Calculated properties

* Hg1 S1 Se1 Zn1 [R3m, no. 160], temperature: 300: GGA-PBEsol phonon thermal conductivity κ_ph in the best heat-conducting direction at 300 K (Boltzmann transport, PBEsol functional) 3.28 W/mK, PBEsol-BTE mean phonon thermal conductivity at 300 K neglecting phonon-isotope scattering 2.87 W/mK, four-phonon scattering fraction for heat-carrying phonons at 300 K (BTE, PBEsol) 32.5 %, thermal-conductivity-weighted median phonon mean free path Λ_50 at 300 K (Boltzmann transport, PBEsol) 27.5 nm, a-axis lattice thermal conductivity at 300 K (BTE, PBEsol) 3.28 W/mK, b-axis lattice thermal conductivity κ_lat at 300 K (PBEsol, phonon BTE) 3.28 W/mK
* F6 Li1 Sb1 [R-3, no. 148]: HSE06 with spin-orbit coupling where it matters, over all directions electron effective mass 1.04 m0